Computed values

r2SCAN+rVV10 gives H<sub>2</sub>O on clean W(110) (molecularly adsorbed at 0.88 per nm²) a shortest bond from adsorbate O to surface W of 2.26 Å and a largest change in O-H bond length on adsorption of 0.009 Å.